DFT results

PBE0 predicts that Sc on Hf's site next to Si on Hf's site in monoclinic HfO2 (P21/c) (remark: the host may rearrange around Sc_Hf–Si_Hf(+1)) has a binding energy (positive if they attract) (Sc_Hf(0) + Si_Hf(+1) → Sc_Hf–Si_Hf(+1)) of 0.49 eV.
HSE06 gives a nearest-neighbor O_N–Al_Si pair in Si2N2O (disilicon dinitride oxide) (Cmc21, orthorhombic) a binding energy (positive if they attract) (Al_Si(0) + O_N(+1) → Al_Si–O_N(+1)) of 0.82 eV and a binding energy (positive if they attract) (Al_Si(-1) + O_N(+1) → Al_Si–O_N(0)) of 1.55 eV.
r2SCAN gives a nearest-neighbor Mg_Ga–Fe_Ga pair in wurtzite gallium mononitride (P63mc, hexagonal) a binding energy (positive if they attract) (Fe_Ga(0) + Mg_Ga(-1) → Fe_Ga–Mg_Ga(-1)) of 0.04 eV.
HSE06 gives a nearest-neighbor V_W–V_W pair in 2H-tungsten(IV) selenide a binding energy (positive if they attract) (Fermi level at the valence band's top) of 2.63 eV and a binding energy (positive if they attract) (between neutral defects) of 2.63 eV.
r2SCAN predicts that a nearest-neighbor H_i–Si_Ge pair in α-quartz germanium(IV) oxide (P3121, trigonal) (remark: the host may rearrange around Si_Ge–H_i(-1); the host may rearrange around H_i(-1)) has a binding energy (positive if they attract) (Si_Ge(0) + H_i(-1) → Si_Ge–H_i(-1)) of -0.01 eV.
HSE06 predicts that a nearest-neighbor N_O–Al_Ti pair in anatase titanium(IV) oxide (I41/amd, tetragonal) (remark: Al_Ti–N_O(+6) may not be converged) has a binding energy (positive if they attract) (Fermi level at mid-gap) of 1.06 eV.
HSE06 predicts that a nearest-neighbor Si_Hf–N_O pair in hafnon (hafnium(IV) silicate) (remark: N_O–Si_Hf(+4) may not be converged) has a binding energy (positive if they attract) (N_O(+4) + Si_Hf(0) → N_O–Si_Hf(+4)) of 3.58 eV.
HSE06 predicts that Cl on O's site next to Y on Al's site in alpha-Al2O3 (R-3c) (remark: the host may rearrange around Cl_O–Y_Al(-1); the host may rearrange around Cl_O(-1)) has a binding energy (positive if they attract) (Fermi level at the conduction band's bottom) of 0.23 eV.
HSE06 gives a nearest-neighbor F_i–C_O pair in baddeleyite (zirconium(IV) oxide) (remark: C_O–F_i can rearrange into a lower defect; F_i can rearrange into a lower defect) a binding energy (positive if they attract) (Fermi level at the conduction band's bottom) of -0.15 eV.
HSE06 predicts that a nearest-neighbor Mg_Hf–La_Hf pair in ordered Hf0.5Zr0.5O2 (Pc, monoclinic) (an ordered alloy) (remark: the host may rearrange around Mg_Hf(+1); a lower state of Mg_Hf(+1) may be missing) has a binding energy (positive if they attract) (La_Hf(-1) + Mg_Hf(+1) → La_Hf–Mg_Hf(0)) of 1.31 eV.
PBE0 predicts that a nearest-neighbor H_i–Mg_Ga pair in monoclinic gallium sesquioxide has a binding energy (positive if they attract) (Mg_Ga(0) + H_i(+1) → Mg_Ga–H_i(+1)) of 0.36 eV and a binding energy (positive if they attract) (Mg_Ga(-1) + H_i(+1) → Mg_Ga–H_i(0)) of 0.66 eV.
HSE06 gives a nearest-neighbor O_i–C_N pair in β-trisilicon tetranitride a binding energy (positive if they attract) (Fermi level at the valence band's top) of 2.59 eV and a binding energy (positive if they attract) (between neutral defects) of 1.90 eV.